Task: estimate the DFT-r2SCAN result for the point defect V_B× (3-fold site) in Nb2HfB4 in Immm (35-atom cell).
Answer: density of states within about 0.4 eV of the Fermi level 0.216 states/eV per atom

Q: What does SevenNet-0 (machine-learned potential) give for the (100) surface of PtSnS in Pca21 (6.1 Å film)?
A: The surface energy is 0.40 J/m2.

Q: What does DFT-PBEsol give for the (100) facet of CuIr in C2/m (17.1 Å film)?
A: The work function is 5.36 eV.

Task: estimate the PET-OMAD-S (machine-learned potential) result for the (10-10) facet of SrBa in P-3m1 (7.4 Å film).
Answer: surface energy 0.26 J/m2

Q: What does DFT-PBEsol give for the (110) facet of AgBaAsTe3 in P2_1/m (3.9 Å film)?
A: The ionization potential is 4.72 eV.

Task: estimate the DFT-PBEsol result for the point defect V_Al× (next to 6 Al, 4 Co and 4 Ru) in Al6NiCo3Ru2 in Pmmm (24-atom cell, from the pure elements).
Answer: formation energy 4.27 eV

Q: What does DFT-r2SCAN give for Ga substituting for Zn in SrZnSn2 in P21/m (12.5% Ga)?
A: The lattice constant a is 5.014 Å, the lattice constant b is 4.574 Å, the lattice constant c is 9.913 Å, the mean distance from the doped site to its 5 nearest neighbours is 2.810 Å and the change in volume per atom is 0.789 %.

Q: What does PET-MAD-S 1.6 (machine-learned potential) give for Sn4Pb2S4TeSe in Cm?
A: The formation energy is -0.48 eV/atom.

Task: estimate the r2SCAN+rVV10 result for a two-dimensional structure of platinum disulfide in Pbca (2 layers).
Answer: cleavage energy 0.40 J/m2

Q: What does DFT-PBEsol give for a neutral Hf vacancy in LaHfP2 in R-3m (28-atom cell, from the pure elements)?
A: The formation energy is 4.93 eV.

Q: What does DFT-PBEsol give for IrBaS2 in Cmcm?
A: The calculated band gap is 0.00 eV.

Task: estimate the rVV10 result for the point defect S_Se (site 3 of 4) in Mo3TaSe8 in Pmm2 (1 in 16).
Answer: density of states within about 0.4 eV of the Fermi level 0.340 states/eV per atom